Calculated properties

## SiSn (Pm-3m), at 2 GPa
DFT-PBEsol results
electronic DOS in a window of about ±0.2 eV centered on the Fermi energy: 0.508 states/eV per atom
average Fermi velocity: 15.08 10⁵ m/s
enthalpy with the I-4m2 phase taken as zero: 92.44 meV/atom

## Ru2Co2Zn2SiGe (P-4m2), applied [100]–[001] shear of +6.75%
revPBE results
remark: doubtful
electronic DOS in a window of about ±0.2 eV centered on the Fermi energy: 0.383 states/eV per atom

## delta′-Ti2N, +1.5% equibiaxial strain in (001)
WC results
electronic DOS in a window of about ±0.2 eV centered on the Fermi energy: 0.478 states/eV per atom

## RhCuAl4 (P4/mmm), at 9 GPa
DFT-PBEsol results
electronic DOS in a window of about ±0.2 eV centered on the Fermi energy: 0.431 states/eV per atom

## HfNi2Si2 (I4/mmm), -2.4% equibiaxial strain in (001)
DFT-PBE results
electronic DOS in a window of about ±0.2 eV centered on the Fermi energy: 0.599 states/eV per atom
E_strain: 11.52 meV/atom
⟨σ∥⟩ (tension positive): -5.880 GPa

## PtHg2 (P4/mmm), uniaxial strain ∥ [110]: +3%, transverse dimensions constant
DFT-r2SCAN results
electronic DOS in a window of about ±0.2 eV centered on the Fermi energy: 0.319 states/eV per atom
average Fermi velocity: 9.706 10⁵ m/s
uniaxial stress (tension positive): 2.799 GPa

## Ca4Bi2PN (Amm2), in the unit cell of Sr4Bi2PN
DFT-r2SCAN results
electronic DOS in a window of about ±0.2 eV centered on the Fermi energy: 0.185 states/eV per atom

## Re2AlB2 (Cmmm)
AM05 results
electronic DOS in a window of about ±0.2 eV centered on the Fermi energy: 0.308 states/eV per atom

## ZrTaSiGe (Pmm2), at 4 GPa
MS2 results
electronic DOS in a window of about ±0.2 eV centered on the Fermi energy: 0.413 states/eV per atom

## Ge7Si (R3), applied [0001]–[1-100] shear of +0.75%
AM05 results
electronic DOS in a window of about ±0.2 eV centered on the Fermi energy: 0.149 states/eV per atom

## γ′-TiNi3
r2SCAN+rVV10 results
remark: doubtful: the average over energy may be far from the value at the Fermi level itself, and can even change the other way
electronic DOS in a window of about ±0.2 eV centered on the Fermi energy: 0.395 states/eV per atom
average Fermi velocity: 2.171 10⁵ m/s

## InAlAsSb (R3m)
r2SCAN+rVV10 results
electronic DOS in a window of about ±0.2 eV centered on the Fermi energy: 0.438 states/eV per atom

## BiGaN2 (R-3m)
DFT-PBEsol results
electronic DOS in a window of about ±0.2 eV centered on the Fermi energy: 0.079 states/eV per atom

## PtPdGeSi (P21)
DFT-PBE results
electronic DOS in a window of about ±0.2 eV centered on the Fermi energy: 0.267 states/eV per atom

## W4N3 (I4/mmm)
DFT-PBEsol results
electronic DOS in a window of about ±0.2 eV centered on the Fermi energy: 0.716 states/eV per atom

## dhcp Al (P63/mmc)
DFT-PBE results
electronic DOS in a window of about ±0.2 eV centered on the Fermi energy: 0.414 states/eV per atom
E − E_fcc: 13.67 meV/atom

## PbCdH4 (P4/mmm)
DFT-PBEsol results
electronic DOS in a window of about ±0.2 eV centered on the Fermi energy: 0.134 states/eV per atom

## NiFe (Pm-3m)
vdW-DF-cx results
electronic DOS in a window of about ±0.2 eV centered on the Fermi energy: 1.574 states/eV per atom
average Fermi velocity: 2.378 10⁵ m/s
electron spin polarization in an energy window around EF: -82.85 %
largest single-site spin moment (m_max): 2.670 Bohr magnetons
experimental value: Fe0.5Ni0.5 (alloy, Fm-3m): ordered moment = 2.6 μB (for Fe, neutron diffraction and magnetometry)

## Au3AgIn (P3m1), under biaxial strain of +2% in the (0001) plane, other dimensions fixed
PBE+D3 results
electronic DOS in a window of about ±0.2 eV centered on the Fermi energy: 0.335 states/eV per atom
E_strain: 9.040 meV/atom
⟨σ∥⟩ (tension positive): 3.543 GPa

## GaTaCGe (P3m1), in the unit cell of GaVCGe
DFT-PBE results
electronic DOS in a window of about ±0.2 eV centered on the Fermi energy: 0.385 states/eV per atom

## HfZrN2 (P-6m2)
rSCAN results
electronic DOS in a window of about ±0.2 eV centered on the Fermi energy: 0.254 states/eV per atom

## Ta3B2Si (P-3m1)
RPBE results
electronic DOS in a window of about ±0.2 eV centered on the Fermi energy: 0.373 states/eV per atom

## VN (P6_3/mmc)
r2SCAN+rVV10 results
electronic DOS in a window of about ±0.2 eV centered on the Fermi energy: 0.497 states/eV per atom

## AuC6 (P6/mmm)
GFN1-xTB (tight binding) results
remark: doubtful: it relaxed to a cell whose proportions differ from the given one's by over 8%
electronic DOS in a window of about ±0.2 eV centered on the Fermi energy: 0.270 states/eV per atom
elastic constant C11: 612.4 GPa
elastic constant C12: 179.9 GPa
elastic constant C13: 5.49 GPa
elastic constant C33: 14.17 GPa
elastic constant C44: 0.06 GPa